Simulation summary

calcium tin arsenide Ca4SnAs4 in #9
functional: r²SCAN
enthalpy of formation: -1.09 eV atom⁻¹

CaSiF6 in #132
functional: r²SCAN+U, scaled to measurement
r²SCAN+U emission energy Eem of Mn²⁺: 2.50 eV

MgBe4Se2S3 in #44
functional: r²SCAN+rVV10
K0: 83 GPa

niobium tungsten rhenium nitride Nb2WRe5N12 in #38
functional: GGA-PBEsol
K0: 248 GPa

(3 1 0) Ni3GeN surface in #221, no spin
functional: r²SCAN
remark: perhaps lowered by a distortion
surface energy σ: 0.79 J m-2

Cd2GeSiP4 in #82, indium dopant on a cadmium site
functional: the study of a defect (r²SCAN, against HSE06's band edges, with one trapped carrier's self-interaction removed)
E_form (mid-gap Fermi level, growth conditions favoring the defect): 0.28 eV

In2SeS2 in Cc, As on Se's site
functional: the study of a defect (r²SCAN+rVV10, against HSE06's band edges)
E_form (mid-gap Fermi level, growth conditions favoring the defect): 0.91 eV

manganese gold telluride Mn2AuTe6 in #14, (1 0 0) surface plane
functional: RPBE
E_ads(H) from RPBE: 0.21 eV
ΔE_CO* (RPBE): -0.38 eV
RPBE ΔΔE_ads (H − CO): 0.59 eV